First-principles data

| compound | space group | case | method | remark | result |
|---|---|---|---|---|---|
| vacant O site in amorphous In–Ga–Zn oxide (In:Ga:Zn = 2:1:2) | - | 161-atom sample no. 3 | r2SCAN | a learned potential made the glass; not checked against measurements | long-range migration barrier from the deepest site (charge +2) 1.26 eV |
| Si₃N₄ (amorphous, rearranged, with NH₂ and NH) | - | one impact of a neutral 15 eV Ar atom, incident along the normal, aimed at a point 0.1 Å from the highest Si atom, on a line that passes 0.60 Å from H 0.7 Å above the top and 0.66 Å from N at the top, slab at 0 K | r2SCAN molecular dynamics | the total energy wasn't well conserved; one trajectory, not a mean; a learned potential made the glass | greatest recoil energy of any of the slab's Si atoms 0.77 eV; greatest recoil energy of any of the slab's N atoms 6.52 eV; greatest recoil energy of any of the slab's H atoms 0.82 eV |
| surface reaction CNC_ads → CN_ads + C_ads over Co(0001) | - | - | optB88-vdW//rev-vdW-DF2 | not checked against measurements | reaction energy (each species adsorbed separately) -0.69 eV |
| low-density amorphous form of SiO₂ | - | one CH4 molecule, at one cell's bottleneck, in a ring of 8 Si and 8 O atoms, centred 2.62 Å from the nearest atom of the undisturbed glass, closest contact H to O 2.31 Å, at the transition state | r2SCAN+rVV10 | the glass is a bond-switching model | harmonic wavenumber of the guest with the glass held still (13th highest mode) 140 cm-1 |
| reaction MoF₆* + Al* → MoF₅* + AlF* on the Mo(111) surface | - | - | optB88-vdW//rev-vdW-DF2 | this method puts whole depositions too far uphill | reaction energy (each species adsorbed separately) -2.39 eV |
| InGaZnO4 | P2/m | Li on Zn's site next to interstitial H, Ga and Zn ordered in rows, charge +1, spin 1/2, about C1 symmetry | HSE06 | - | net spin on all the Ga atoms -0.02 electrons; net spin on all the H atoms 0.00 electrons; net spin on all the In atoms 0.00 electrons; net spin on all the Li atoms -0.01 electrons; net spin on all the O atoms 1.02 electrons; net spin on all the Zn atoms 0.01 electrons |
| H_i in a-In-Ga-Zn-O (In:Ga:Zn = 3:1:2) | - | mean over samples, Fermi level at the conduction band minimum, against ½H2 | DD-PBE0 | a learned potential made the glass; not checked against measurements | formation energy at the most stable site (charge +1) -0.96 eV; formation energy at the most stable site (charge -1, counting only the hydride at -1) 0.44 eV |
| aqueous conversion of [Al(C4H4O4)(H2O)5]⁺ (octahedral, singlet, ligand bound by 1 carboxyl O) to [Al(C4H4O4)(H2O)4]⁺ (octahedral, singlet, ligand bound by 2 carboxyl O) | - | balanced by liquid water; ligand, in any protonation state: succinate | r2SCAN-D4/SMD//B3LYP-D4 with no outer waters | not checked against measurements | standard Gibbs energy change at 25 °C 11.4 kJ/mol |
| AlOF in amorphous form | - | ligand transfer F* + Al(CH3)3 → CH3* + AlF(CH3)2, which hands CH3 to a top Al atom (originally bonded to 4 F and 2 O), 1.39 nm² cell | r2SCAN+rVV10 | not checked against measurements; one site of one small amorphous model; the starting site has a lower form | adsorption energy before reaction (negative if bound) -1.53 eV; reaction energy (from the separated reactants to the separated products) 0.18 eV |
| the reaction Ti(NH)* → Ti* + NH* on N/Ti-terminated TiN(100) | - | - | RPBE//rev-vdW-DF2 | - | activation barrier from the adsorbed reactant 2.11 eV |
| reaction [Sn(H₂O)₅]²⁺ + C₆H₄N₃⁻ ⇌ [Sn(C₆H₅N₃)(OH)(H₂O)₂]⁺ + 2 H₂O in aqueous solution | - | ligand, in any protonation state: benzotriazole | ωB97M-V/SMD//B3LYP-D4 with no outer waters | this method missed its lab check; the method's mean absolute error on like measurements is 8.1 log units | log10 of the binding constant at 25 °C 10.4; standard Gibbs energy of reaction at 25 °C -59.2 kJ/mol |
| nitrogen incorporated in place of oxygen in an amorphous oxide of In, Ga and Zn in the atomic ratio 5:1:3 | - | at an O site originally bonded to Zn at 2.10 Å, In at 2.10 Å, In at 2.12 Å, In at 2.33 Å | r2SCAN | a learned potential made the glass; not checked against measurements, and a related check on crystals missed; the RPA puts such levels lower in energy; one site in one model | transition level below conduction band (+1/-1) 0.79 eV |
| W (110), bare | - | reaction MoF6 → MoF5* + F* at a full inhibitor layer of acetic acid (bound by AcOH → C2H3O2* + ½ H2; 7.4 per nm²), less one molecule per cell,, 1.48 nm² cell | r2SCAN+rVV10 | - | Bader charge of the reacting W atom at the transition state 0.18 e; Bader charge of the reacting Mo atom at the transition state 2.81 e; Bader charge of the reacting F atom at the transition state -0.71 e |
| reaction Al(iPr-amd)I* → AlI* + iPr-amd* on Al/Co-terminated CoAl(110) | - | iPr-amd: N,N'-diisopropylacetamidinate | r2SCAN+rVV10//rev-vdW-DF2 | this method puts whole depositions too far uphill; a bond is so stretched that an adsorbate may be little more than its pieces; the slab's lower magnetic state isn't used | reaction energy (each species adsorbed separately) 1.03 eV |
| AlMe2Cl adsorbed on Si(100)-(2×1), with one F on each dimer atom | - | coverage 0.85 per nm², reacted: split into AlCH3FCl (with F from the surface, on F) and CH3 (on Si), 1 Al-C bond opened | HSE06-D3//r2SCAN+rVV10 | not checked against measurements; counts from the monomer, though the vapour can be largely dimers; other products may be lower | reactive adsorption energy from the gas (negative if exothermic) -2.24 eV |
| InF3(01-12) | - | ligand transfer F* + Sn(acac)2 → acac* + SnF(acac), which hands acac to a top In atom (originally bonded to 6 F), 1.17 nm² cell | r2SCAN+rVV10 | not checked against measurements; crowded by its periodic images | adsorption energy before reaction (negative if bound) -1.84 eV |
| the gas-phase reaction MoCpH(CO)3 + NH3 → MoH(NH2)(CO)3 + CpH | - | - | CCSD(T)//PBE0-D3(BJ) | not checked against measurements | reaction enthalpy at 298 K 241.5 kJ/mol |
| bare Rh(111) | - | surface Rh atom (bonded to 9 Rh, and to Xe of the adsorbate; level with the adsorbate-free surface's top heavy atom) beside reacted XeF2 (split into Xe (on Rh) and 2 × F (on Rh)), coverage 1.01 per nm² | r2SCAN on r2SCAN+rVV10 geometries | other products may be lower | Bader charge of Rh (ground state) -0.01 e; Bader charge of Rh (with the core hole, counting its charge) -0.12 e |
| H₃O⁺-promoted hydrolysis of the Si–N bond of the Si3N4 model cluster Si(NHSiH₃)₂(NH₂)-NHSiH₃ in water | - | 3 further explicit waters, etchant at 1 mol/L, associative path | PBE0-D3(BJ)/SMD//B3LYP-D4 | this method missed its lab check; the change with temperature is unreliable; ωB97M-V's Si-N barriers are far below those from measured etch rates | log10 of the Eyring rate per bond in s⁻¹ (80 °C, 1 mol/L of etchant) 7.3; log10 of the Eyring rate per bond in s⁻¹ (160 °C, 1 mol/L of etchant) 7.7 |
| amorphous Al₂O₃ with 7.2 OH per 100 Å² of surface | - | reaction [C6H5S]* + MoCl5 → Cl* + [C6H5S]MoCl4 at a full inhibitor layer of benzenethiol (bound by PhSH + OH* → C6H5S* + H2O; 2.7 per nm²), 1.11 nm² cell, gas at 10 Pa | transition-state theory on r2SCAN+rVV10 | not checked against measurements; a higher saddle may lie on the way; a lower path may exist; from a constrained structure, not a true saddle; one patch of a glass that a learned potential made; the slab has a lower form; the top may be a constrained point on the way into the layer; with estimated vibrations | Arrhenius activation energy of the reaction from the adsorbed state (400 °C) 1.07 eV; log10 of the prefactor of the reaction from the adsorbed state in s⁻¹ (400 °C) 15.0; log10 of the rate constant of the reaction from the adsorbed state in s⁻¹ (400 °C) 7.0; log10 of the reaction probability per collision (400 °C) -0.7 |
| MgCp2 adsorbed on bare bixbyite In2O3(111) | - | coverage 0.56 per nm², intact | r2SCAN+rVV10 in VASP | not checked against measurements; partly dissociated, with a bond stretched by over 18% | adsorption energy (negative if bound) -1.99 eV |
| beta-carborundum | - | substitutional Gd impurity at the Si site, charge -1, no free-carrier scattering | PBEsol (partly with r2SCAN force constants) + T-matrix and Boltzmann transport | the same calculation in r2SCAN missed its lab check on dopants that give free carriers; the defect's scattering is probably a little low; from a small supercell, whose images affect the defect strongly | lattice thermal conductivity at 300 K (1e17 defects/cm³) 478 W/(m K); lattice thermal conductivity at 300 K (1e18 defects/cm³) 452 W/(m K); lattice thermal conductivity at 300 K (1e19 defects/cm³) 348 W/(m K); lattice thermal conductivity at 300 K (1e20 defects/cm³) 158 W/(m K) |
| an intermediate of the gas-phase ligand exchange ScCl3 + BH3 → ScHCl2 + BH2Cl | - | singlet, with both the old and the new bonds | ωB97X-D3(BJ) | - | entropy at 298 K and 1 bar relative to the separated reactants -142.4 J/(mol K); Sc-B distance (additional bond between the two reactants) 2.35 Å; Sc-B Mayer bond order (additional bond between the two reactants) 0.34; Sc-H distance (additional bond between the two reactants) 2.16 Å; Sc-H Mayer bond order (additional bond between the two reactants) 0.20; total Hirshfeld charge on the first reactant's atoms 0.12 e |
| the reaction CH3NH2* → CH3* + NH2* on Si-terminated NiSi2(111) | - | - | optB88-vdW//rev-vdW-DF2 | not checked against measurements | reaction energy (each species adsorbed separately) -1.05 eV |